At the DFT (PBE) level, VSiC2 in Pm shows a net magnetization of 0.06 Bohr magnetons per atom.
At the DFT-LDA level, h-boron nitride (+2.25% shear strain between [11-20] and [1-100]) (remark: doubtful) shows a directionally averaged hole effective mass (harmonic mean) of 0.935 m_0.
At the DFT (PBE) level, MgPb in No. 166 (on the lattice of InPb) shows a DOS(EF) of 0.502 states/eV per atom, a polycrystalline shear modulus in the Voigt-Reuss-Hill approximation of 6.65 GPa, an aggregate Young's modulus Y (VRH) of 18.16 GPa, an elastic constant C11 of 43.95 GPa, an elastic constant C12 of 19.45 GPa and an elastic constant C13 of 16.62 GPa.
At the r²SCAN+rVV10 level, SrAl2HfO6 in No. 123 (remark: doubtful) shows a directionally averaged hole effective mass (harmonic mean) of 1.736 m_0.
At the DFT (PBE) level, 24R-silicon carbide in No. 160 shows a calculated minimum direct band gap of 2.871 eV. When SiC (3C, F-43m) is measured, the smallest direct gap is 6.0 eV (298 K).
At the DFT (PBEsol) level, GdScSi4 in I-4m2 shows an E_f of -0.55 eV per atom.
According to DFT (PBEsol), LiInV2O6 in P4/mmm has a density of states N(E) averaged over approximately EF ± 0.2 eV of 0.393 states/eV per atom.
At the DFT (PBEsol) level, In2AsBi in P-4m2 (on the lattice of In2AsSb) shows a calculated electronic band gap of 0.00 eV.
At the DFT (PBEsol) level, Ti6AlSiC4 in No. 187 (-2.25% biaxial strain in the (0001) plane) shows a cell volume per atom of 11.7 Å3/atom.
According to DFT (PBEsol), Ca2FeNbO6 in No. 123 has a density of states N(E) averaged over approximately EF ± 0.2 eV of 0.291 states/eV per atom, a spin polarization around the Fermi energy of -43.15 % and a maximum local spin moment of 2.770 μ_B.
At the DFT (PBEsol) level, GaSc3O6 in No. 146 (-2% biaxial strain in the (0001) plane) (remark: doubtful) shows a directionally averaged hole effective mass (harmonic mean) of 2.379 m_0.
According to DFT (PBEsol), moncheite (platinum ditelluride) has a lattice parameter a of 4.042 angstrom, a c-axis length of 5.143 angstrom, a volumetric mass density of 10.27 g cm⁻³ and a mean nearest-neighbour distance of 2.695 angstrom. When PtTe2 (P-3m1) is measured, a = 4.01, c = 5.2 Å (CdI2 type (C6)) and the density is 9.8 g/cm³ (CdI2 type, single crystal, slightly Pt-deficient, trace S, hydrostatic weighing).